compound & space group & functional & remark & result \\
\hline
ZrBe$_4$N$_4$ & I4/m & r²SCAN & - & net spin moment 0.0 μ_B/atom \\
ULaSe$_2$ & R$\bar{3}$m & r²SCAN & the magnetic order is undecided & maximum local moment m$_{max}$ 2.72 Bohr magnetons; saturation magnetic polarisation J$_s$ 0.34 T; abs((N_↑ − N_↓)/(N_↑ + N_↓)) at E$_F$ 19 %; lowest energy among non-FM spin configurations, referenced to FM 0.0 meV per magnetic atom \\